DFT (r2SCAN) predicts that PrLa2K3O6 (C2/m, #12) has a m_e* of 0.81 m₀. DFT (r2SCAN) predicts that Bi3Se5O14F (P2_1, #4) has a m_e* of 2.40 m₀. r²SCAN+rVV10 predicts that C44H28LiN4 (P-1, #2) has a m_e* of 16.00 m₀. r²SCAN+U predicts that FeV2P3O12 (P-1, #2) has a m_e* of 15.00 m₀. r²SCAN+U predicts that Mn3WP6O24 (R3, #146) has a m_e* of 2.50 m₀. r²SCAN+rVV10 gives C14H16O4S (P-1, #2) a m_e* of 35.00 m₀. r²SCAN+rVV10 gives C8H12CdN10O2 (Cc, #9) a m_e* of 9.40 m₀. DFT (r2SCAN) predicts that CdPbCs2O4 (I-4, #82) has a m_e* of 0.43 m₀. DFT (r2SCAN) predicts that AlGaCoS4 (P4_122, #91) has a m_e* of 23.00 m₀. r²SCAN+rVV10 predicts that C14H18N4 (Pc, #7) has a m_e* of 4.50 m₀. DFT (r2SCAN) predicts that Zr2ON2 (C2) has a m_e* of 1.70 m₀. DFT (r2SCAN) predicts that Bi2TlO4Br (P4/mmm, #123) has a m_e* of 0.31 m₀. r²SCAN+rVV10 gives Pb2(Se2)(SeH)2 (P1) a m_e* of 0.40 m₀. DFT (r2SCAN) predicts that wurtzite beryllium oxide has a m_e* of 0.60 m₀. DFT (r2SCAN) gives VLi2NaS4 (I-42m, #121) a m_e* of 2.30 m₀. DFT (r2SCAN) gives sulvanite Cu3VS4 (P-43m) a m_e* of 2.20 m₀. DFT (r2SCAN) predicts that HgTlAs3S6 (P2_1/c, #14) has a m_e* of 0.74 m₀. DFT (r2SCAN) predicts that Bi2O7Se (P1, #1) has a m_e* of 9.00 m₀. r²SCAN+U gives CrSr2O4 (P2_1/c, #14) a m_e* of 3.90 m₀. DFT (r2SCAN) predicts that ZnCa2BaO4 (Cmcm, #63) has a m_e* of 0.67 m₀. r²SCAN+rVV10 gives PbCsAsBr6 (P312, #149) a m_e* of 1.00 m₀. r²SCAN+U predicts that Ra4CoRe2O12 (R-3m) has a m_e* of 2.40 m₀. HSE06 + spin-orbit coupling predicts that Bi2SeS2 (R-3m, #166) has a m_e* of 0.20 m₀. r²SCAN+rVV10 gives C2H8NBr (P2_1/m, #11) a m_e* of 0.78 m₀. DFT (r2SCAN) predicts that ordered Mg0.5Zn0.5S (Cm, #8) has a m_e* of 0.25 m₀. r²SCAN+rVV10 predicts that SnMnBaS4 (Fdd2, #43) has a m_e* of 4.60 m₀. r²SCAN+rVV10 gives AlRbP2Se7 (C2, #5) a m_e* of 0.64 m₀. r²SCAN+rVV10 gives Tl3CsBr4 (Cmmm, #65) a m_e* of 0.41 m₀. r²SCAN+rVV10 gives C30H22 (P-1, #2) a m_e* of 11.00 m₀. r²SCAN+rVV10 gives Sr3P2S8 (R-3c, #167) a m_e* of 1.30 m₀. DFT (r2SCAN) gives CaRa2SeO6 (Fm-3m, #225) a m_e* of 0.50 m₀. r²SCAN+rVV10 gives Cs4Re6C4N4S9 (P-1, #2) a m_e* of 7.70 m₀.